DFT results

We ran r²SCAN on Rh$_8$Ag$_7$KS$_{16}$ (No. 8) and found that its volume per atom is 19.4 Å³ per atom.